First-principles data

compound, symmetry, system, observed, functional, remark, result
orthorhombic TaSr2Na3O6(113) surface, "Fddd, No. 70", -, -, r²SCAN, -, surface energy 0.79 J/m2
cubic PtLaSb, "F-43m, No. 216", -, -, r²SCAN, -, volume 26.6 Å³/atom
Ni9O14, P-1, -, -, r²SCAN+U, -, formation energy -0.91 eV/atom
rhombohedral Al3CoO6(0001) surface, "R-3c, No. 167", NM calculation, -, r²SCAN+U, -, surface energy 2.02 J/m2
orthorhombic Zn2TeO5, "Cmcm, No. 63", -, -, HSE06, -, calculated least direct gap 3.21 eV; calculated band gap with spin-orbit coupling 3.21 eV; density 5.68 g/cm³; energy above competing phases 30 meV/atom
Ta48PdSi15, P1, dilute Pd solute, -, r²SCAN, -, heat of solution of the dopant 0.29 eV; heat of solution of the dopant at saturation 1.10 eV; change of volume by one atom of the dopant 4.0 Å³; binding energy of the dopant with a vacancy 0.12 eV
triclinic IrBaO5, "P-1, No. 2", -, -, HSE06, -, calculated band gap 1.40 eV
trigonal Cu8MgSc3, "P3m1, No. 156", -, -, r²SCAN, −1.51 eV on another face, adsorption energy of OH by r2SCAN -2.54 eV
Si15O8N14, Pc, -, -, r²SCAN, -, density 2.83 g/cm³; energy above competing phases 27 meV/atom; cohesive energy 6.13 eV/atom
Al3VO6, P2/c, (100) surface, -, r²SCAN+U, -, surface energy 1.87 J/m2
rhombohedral InRb7Te4, "R-3m, No. 166", -, -, r²SCAN+rVV10, -, formation energy -1.04 eV/atom
triclinic ordered Rb3.5Li0.5Hf11Te24, "P1, No. 1", Cu interstitial defect, -, r²SCAN+rVV10, may include the filling of a band, binding energy of one added Cu atom 0.04 eV
tetragonal Ca2Li2IF5, "P4/nmm, No. 129", -, -, r²SCAN+rVV10, -, hole self-trapping energy 0.46 eV; depth of the self-trapped hole's level 1.36 eV; hole hopping barrier 0.01 eV
cubic In3La, "Pm-3m, No. 221", -, "band gap 0 eV (AuCu3 type, a metal, no gap)", r²SCAN, -, calculated band gap 0.00 eV
rhombohedral WTeO6, "R-3, No. 148", element: O, -, r²SCAN+U, -, energy of a vacancy of O in a face 1.12 eV
Au3Sn, P63/mmc, (10-11) surface, -, r²SCAN+rVV10, -, surface energy 0.85 J/m2